Pnma PdGe(011) on Im-3m V(100), fit 2 | r2SCAN+rVV10 | work per unit area to separate the interface into two free surfaces: 3.68 J m-2 | smallest cross-interface atomic separation: 2.45 Å | contact potential Vc: 0.764 eV
tetragonal TiAl(101) on top of trigonal SrMg2As2(0001), coincidence cell 3 | r2SCAN+rVV10 (remark: this method failed a lab check: work of separation) | work per unit area to separate the interface into two free surfaces: 1.25 J m-2
tetragonal Ti5Te4(110) on top of rock-salt NaI(100) | r2SCAN+rVV10 (remark: this method failed a lab check: work of separation) | work per unit area to separate the interface into two free surfaces: 0.246 J m-2
Pnma YScO3(100) on Pm-3m LaAlO3(110) | r2SCAN+rVV10 | work per unit area to separate the interface into two free surfaces: 3.23 J m-2 | smallest cross-interface atomic separation: 1.93 Å | interface dipole (ID): -0.476 eV
cubic SrS(100) on top of orthorhombic PtGeSe(010) | r2SCAN+rVV10 | work per unit area to separate the interface into two free surfaces: 0.584 J m-2 | smallest cross-interface atomic separation: 3.10 Å | interface dipole (ID): -0.971 eV
R-3m CaCN2(11-20) on Pmn21 Cu2CdSiS4(010) | r2SCAN+rVV10 | work per unit area to separate the interface into two free surfaces: 0.458 J m-2 | smallest cross-interface atomic separation: 2.09 Å | interface dipole (ID): -1.28 eV
orthorhombic antiperovskite Sr3SiO(001) on top of cubic SrTiO3(110) | r2SCAN+rVV10 | work per unit area to separate the interface into two free surfaces: 1.09 J m-2 | smallest cross-interface atomic separation: 2.47 Å | interface dipole (ID): -1.83 eV
fcc Pt(111) on top of hexagonal SrAg5(0001) | r2SCAN+rVV10 | work per unit area to separate the interface into two free surfaces: 3.31 J m-2 | smallest cross-interface atomic separation: 2.78 Å | contact potential Vc: 2.08 eV
R-3m RbYS2(10-14) on F-43m LiZnP(110) | r2SCAN+rVV10 | work per unit area to separate the interface into two free surfaces: 0.748 J m-2 | smallest cross-interface atomic separation: 2.37 Å | interface dipole (ID): -0.919 eV
γ-Bi2MoO6(120) on top of monoclinic Ca3V2O8(201) | r2SCAN+rVV10 | work per unit area to separate the interface into two free surfaces: 0.873 J m-2 | smallest cross-interface atomic separation: 2.22 Å | interface dipole (ID): 0.521 eV
orthorhombic MgGeN2(100) on top of orthorhombic CaNb2O4(011) | r2SCAN+rVV10 | work per unit area to separate the interface into two free surfaces: 2.37 J m-2 | smallest cross-interface atomic separation: 2.02 Å
trigonal Ge2Sb2Te5(0001) on top of rhombohedral Sb2Te3(0001) | r2SCAN+rVV10 | work per unit area to separate the interface into two free surfaces: 0.341 J m-2 | smallest cross-interface atomic separation: 3.89 Å | interface dipole (ID): -0.0175 eV